Simulation summary

monoclinic hafnium oxide, (V_O–Sc_Hf) defect complex, oxygen site having 3 hafnium neighbours, mean distance 2.08 Å, excess of spin-up over spin-down worth 1 μB at charge +2 and 0 μB at charge +1
functional: HSE06
remark: the host also self-traps holes; from an extrapolated curve; such barriers missed their lab check, and real ones can be far lower
classical hole trapping barrier from configuration-coordinate potential energy curves, defect charge +1 before capture: 0.19 eV
hole capture barrier from Marcus theory (initial charge state +1): 0.21 eV

ZB gallium arsenide, (V_Ga–Sn_Ga) defect complex, spin-polarized, total moment 2 μB at charge state 0 and 1 μB at charge state -1
functional: HISS
remark: the carrier changes its orbital on the way; from an extrapolated curve; such barriers missed their lab check, and real ones can be far lower
E_b,n (classical, CC diagram, q = 0 before capture): 0.67 eV